We ran r2SCAN+rVV10 on Hf2TiO6 (Pbcn, orthorhombic) and found that its K_0 is 135 GPa.

We ran r²SCAN on Rb2Cu2SnTe4 (C2/c) and found that its K_0 is 21 GPa.

When AgCu2AsTe4 (I-4, tetragonal) is calculated with r2SCAN+rVV10, the K_0 is 56 GPa.

When Zr4GeSb7 (Pm) is calculated with r²SCAN, the K_0 is 93 GPa.

We ran r2SCAN+rVV10 on Sr3Sc4O9 (R3, rhombohedral) and found that its K_0 is 137 GPa.

When Pd4SnSb3 (Imm2, orthorhombic) is calculated with r²SCAN, the K_0 is 117 GPa.

We ran r²SCAN on LiVO3 (P21/c) and found that its K_0 is 46 GPa.

We ran r2SCAN+rVV10 on Tl2MnSnTe4 (I-42m) and found that its K_0 is 27 GPa.